Computed values

[HSE06 hybrid DFT] ordered Hf₀.₅Zr₀.₅O₂ (No. 7), substitutional Pt on the Hf site, polar orthorhombic phase, Hf and Zr in alternate (001) planes, charge -3, spin 1/2, about C1 symmetry, nucleus: Pt with 3 O at 2.00 to 2.26 Å, 1 Zr at 2.77 Å and 1 Hf at 2.94 Å, part of the defect and with the most spin (remark: transition-metal guests' couplings missed their lab check; this charge is never the stable one; much of the isotropic part may be the PAW potential's error; the orbital term is left out, and may be large): isotropic ¹⁹⁵Pt hyperfine coupling a = 3313 MHz
[PBEsol on HSE06 geometries] 4H-SiC, substitutional Pt on the Si site, 4H polytype, charge -2, spin 1, on the hexagonal site of Si, about C3v symmetry, nucleus: Pt with 4 C at 2.09 to 2.13 Å, part of the defect and with the most spin (remark: transition-metal guests' couplings missed their lab check; the ground state is unsure; a mean over unlike nuclei or directions; much of the isotropic part may be the PAW potential's error; the orbital term is left out, and may be large): isotropic ¹⁹⁵Pt hyperfine coupling a = -245 MHz